{"formula": "TaRu2Fe", "sg": "Fm-3m", "case": "neutral Fe-on-Ta antisite, 32-atom cell", "xc": "r2SCAN", "mean outward NN displacement Δr around the defect [Å]": -0.029, "displacement d_max of the most displaced host atom [Å]": 0.029}
{"formula": "Al2W3Ti3", "sg": "R32, no. 155", "case": "(10-10)-oriented surface, 6.1 Å slab", "xc": "r2SCAN+SOC", "WF [eV]": 4.02}